Simulation summary

| compound | space group | method | remark | highest optical phonon frequency at Γ [cm⁻¹] |
|---|---|---|---|---|
| Nb-W-Pt compound NbWPt₆ | P4/mmm | MACE-MPA-0 (machine-learned potential) | without LO-TO splitting | 171 |
| TiSnSe₂Te₂ | P2/m | r²SCAN+D3(BJ) | without LO-TO splitting | 261 |
| Sr2Hg3ZnGa4 | P-4m2 | PET-OMat-S (machine-learned potential) | without LO-TO splitting | 165 |
| VNi | I41/amd | PBEsol | without LO-TO splitting | 278 |